r2SCAN+rVV10 run on B2Mn3Pt (Fmm2, no. 42) finished: E_form = -0.28 eV/atom
SevenNet-l3i5 (machine-learned potential) run on Ca2RuZn6 (P-3m1, no. 164) finished: E_form = -0.21 eV/atom
TPSS run on AlSc4Zr (P4/mmm, no. 123) (remark: doubtful: it includes the strain energy of another functional's geometry) finished: E_form = -0.14 eV/atom
PET-OMAD-S (machine-learned potential) run on CuRuSnTi (I-4m2, no. 119) finished: E_form = -0.30 eV/atom
RPA@PBEsol run on Mn3Ru (Pm-3m) (remark: doubtful: it includes the strain energy of another functional's geometry) finished: E_form = 0.06 eV/atom
PET-OMat-S (machine-learned potential) run on Zr4ZnSn (I422) finished: E_form = -0.30 eV/atom
DFT (PBEsol) run on OsPt2V (P4/mmm, no. 123) finished: E_form = -0.31 eV/atom
hybrid DFT (HSE06) run on Ag2Ga2Mg2S3Se3 (P1, no. 1) finished: E_form = -0.88 eV/atom